Crystal  Space group  Functional  Near-Fermi-level density of states (DOS, window half-width ≈ 0.2 eV) [states/eV per atom]  Fermi velocity averaged over the Fermi surface [10⁵ m/s]
TiNiCuIn  F4̄3m, no. 216  r2SCAN meta-GGA  0.484  3.373